Computed values

According to r²SCAN, Au (space group Fm-3m) (in tension along [111], other stresses relaxed) has a distance between the Au-Au neighbours that the load stretches most (at 0% tensile strain) of 2.917 Å, a distance between the Au-Au neighbours that the load stretches most (at 1% tensile strain) of 2.932 Å, a distance between the Au-Au neighbours that the load stretches most (at 2.5% tensile strain) of 2.956 Å and a distance between the Au-Au neighbours that the load stretches most (at 5% tensile strain) of 2.998 Å.